First-principles data

LaAu2Zn2 (space group I4/mmm), (100) surface, 6.1 Å film by GGA-PBEsol → surface energy σ 1.17 J/m^2
Hf3ZrC4 (space group P4/mmm), (110) surface, 9.2 Å film by SevenNet-l3i5 (machine-learned potential) → surface energy σ 1.85 J/m^2
Ge1 Mg1 V1(100) surface (space group P4/nmm), 7.6 Å film by AM05 (remark: doubtful: it includes the strain energy of another functional's geometry) → surface energy σ 1.69 J/m^2
Zr4C2TeSe (space group P-6m2), (11-20) surface, 3.5 Å film by HSE (remark: doubtful: it includes the strain energy of another functional's geometry) → surface energy σ 1.41 J/m^2
La1 Ni1 Rh1 Si2(100) surface (space group I-4m2), 8.1 Å film by r²SCAN → surface energy σ 1.37 J/m^2
Hf1 Mn1 Sb2(10-10) surface (space group P-3m1), 6.9 Å film by HSE (remark: doubtful: it includes the strain energy of another functional's geometry) → surface energy σ 0.85 J/m^2
Sc2 Se1 Si1(11-20) surface (space group R-3m), 7.6 Å film by HSE (remark: doubtful: it includes the strain energy of another functional's geometry) → surface energy σ 1.31 J/m^2
Au1 In2 Pd1(10-10) surface (space group P-3m1), 10.9 Å film by HSE (remark: doubtful: it includes the strain energy of another functional's geometry) → surface energy σ 0.73 J/m^2
CoSb2-type IrN2(001) surface, 4.6 Å film by GGA-PBEsol (remark: doubtful) → surface energy σ 0.73 J/m^2
TaAu2Cu (space group P4mm), (110) surface, 6.1 Å film by r²SCAN → surface energy σ 1.65 J/m^2
thortveitite-type Mn2As2O7(110) surface, 10.4 Å film by DFT-LDA (remark: not the ground state) → surface energy σ 0.62 J/m^2
Hf1 Nb1 Ta1(11-20) surface (space group P3m1), 7.0 Å film by r²SCAN → surface energy σ 2.19 J/m^2